Simulation summary

| Formula | Case | Theory | Remark | G$_{ads}$ (harmonic), 10 Pa, 200 °C [eV] | G$_{ads}$ (harmonic), 10 Pa, 300 °C [eV] | G$_{ads}$ (harmonic), 10 Pa, 400 °C [eV] |
|---|---|---|---|---|---|---|
| PF$_3$/Ru(0001) adsorption system | - | RPBE//rev-vdW-DF2 | the same calculation in rev-vdW-DF2 missed its lab check on binding energies | 0.06 | 0.31 | 0.56 |
| SiCl$_4$ adsorbed on the Co/Si termination of CoSi(100) | - | optB88-vdW//rev-vdW-DF2 | the same calculation in rev-vdW-DF2 missed its lab check on binding energies | 0.49 | 0.73 | 0.96 |
| Zn(C$_2$H$_5$)F/Rh(111) adsorption system | - | RPBE//rev-vdW-DF2 | the same calculation in rev-vdW-DF2 missed its lab check on binding energies; some starts fell apart, so it may be short-lived | 0.86 | 1.10 | 1.34 |
| SiO adsorbed on the Al/Ni termination of NiAl(110) | - | optB88-vdW//rev-vdW-DF2 | the same calculation in rev-vdW-DF2 missed its lab check on binding energies | -0.98 | -0.74 | -0.50 |
| SiCl$_3$OH/MoSi$_2$(110) (tetragonal phase, Mo/Si-terminated) | - | r2SCAN+rVV10//rev-vdW-DF2 | the same calculation in rev-vdW-DF2 missed its lab check on binding energies | -0.27 | -0.01 | 0.24 |
| Hacac adsorbed on Si-terminated MnP-type RhSi(011) (axes b < a < c) | Hacac: acetylacetone (enol) | rev-vdW-DF2 | this method missed its lab check on binding energies | 0.01 | 0.30 | 0.59 |
| C$_2$H$_6$/Ni(111) adsorption system | - | optB88-vdW//rev-vdW-DF2 | the same calculation in rev-vdW-DF2 missed its lab check on binding energies | 0.64 | 0.83 | 1.01 |
| WCl$_3$/W(110) adsorption system | - | RPBE//rev-vdW-DF2 | the same calculation in rev-vdW-DF2 missed its lab check on binding energies; some starts fell apart, so it may be short-lived | -2.77 | -2.47 | -2.18 |
| Al(Me-amd)(CH$_3$)$_2$* on mixed Al/Rh-terminated RhAl(110) | Me-amd: N,N'-dimethylacetamidinate | optB88-vdW//rev-vdW-DF2 | the same calculation in rev-vdW-DF2 missed its lab check on binding energies | -0.02 | 0.32 | 0.67 |
| CH$_2$CCHCCH on Al-terminated RuAl(100) | - | optB88-vdW//rev-vdW-DF2 | the same calculation in rev-vdW-DF2 missed its lab check on binding energies | -1.36 | -1.03 | -0.71 |
| AlI adsorbed on Al/Co-terminated CoAl(110) | - | r2SCAN+rVV10//rev-vdW-DF2 | the same calculation in rev-vdW-DF2 missed its lab check on binding energies; the slab's lower magnetic state isn't used | -2.36 | -2.11 | -1.87 |
| CH$_3$CH$_2$CH$_2$CH$_3$/Ir(211) adsorption system | - | rev-vdW-DF2 | this method missed its lab check on binding energies | 0.40 | 0.63 | 0.86 |
| SiH$_2$Cl$_2$/Mo(110) adsorption system | - | RPBE//rev-vdW-DF2 | the same calculation in rev-vdW-DF2 missed its lab check on binding energies; some starts fell apart, so it may be short-lived | -0.44 | -0.19 | 0.07 |
| CH$_3$CH(CH$_3$)CH$_3$ adsorbed on the Al/Ir termination of IrAl(110) | - | rev-vdW-DF2 | this method missed its lab check on binding energies | 0.61 | 0.84 | 1.06 |
| CH$_2$CHCHCCH$_2$(ads) on PtSi(011) (b < a < c setting) with outermost Si layer | - | RPBE//rev-vdW-DF2 | the same calculation in rev-vdW-DF2 missed its lab check on binding energies | -0.53 | -0.24 | 0.05 |
| CH$_3$OH adsorbed on the Al-terminated (110) surface of γ-TiAl | - | r2SCAN+rVV10//rev-vdW-DF2 | the same calculation in rev-vdW-DF2 missed its lab check on binding energies; the slab's lower magnetic state isn't used | 0.36 | 0.59 | 0.82 |